Mg at the Σ9 (221)[1-10] symmetric tilt grain boundary in fcc Rh, one solute atom per 0.87 nm² by RPBE (remark: the same calculation in r2SCAN missed its lab check) → solute binding energy at the most stable site relative to a substitutional site in bulk Rh, negative if bound -0.16 eV
V at the Rh(111)/α-Al2O3(0001) coincidence interface with Al-terminated α-Al2O3, substitutional solute on the Rh sublattice at 3.2 Å from the interfacial plane, 0.75 nm² per solute, 3:1 supercell matching, rotation 30°, in-plane strain in Al2O3 of -2.2% and -2.2% by DFT-r2SCAN (remark: not checked against measurements; an idealized interface, with no sites tried inside the Al2O3; the cell's two interfaces act on each other across the thin layer; the host has moments that may be an artifact) → energy change on moving the solute from a substitutional site in bulk Rh to the segregation site -0.35 eV
Co impurity at the coincidence-matched Rh(111)/bilayer-graphene heterointerface, interfacial area of 0.81 nm² per solute, 13:16 surface-cell matching, rotated 13.9°, strains of -1.6% and -1.6% applied to the graphene by RPBE+D4 (remark: not checked against measurements; an idealized interface, with no sites tried inside the graphene; its dispersion energy is unsure; its electronic state is unsure) → solute binding energy at the most stable site relative to a substitutional site in bulk Rh, negative if bound -0.19 eV
nickel segregated at the Rh(111)∥TiN(001) coincidence interface, solute replacing the most compressed Rh atom, one per 1.00 nm², 16:11 surface-cell coincidence, 4.3° rotation, strain on TiN 2.4% and -0.8% by DFT-r2SCAN (remark: not checked against measurements; an idealized interface, with no sites tried inside the TiN) → energy change on moving the solute from a substitutional site in bulk Rh to the segregation site -0.15 eV
Ni at the Rh(111)/TaN(0001) coincidence interface with N-terminated WC-type TaN, solute at the most open of the Rh sites, 1.00 nm² of interface per solute, matching 16:13 surface unit cells, rotated 13.9°, TaN at 1.5% and 1.5% strain by DFT-r2SCAN (remark: not checked against measurements; an idealized interface, with no sites tried inside the TaN) → energy change on moving the solute from a substitutional site in bulk Rh to the segregation site -0.04 eV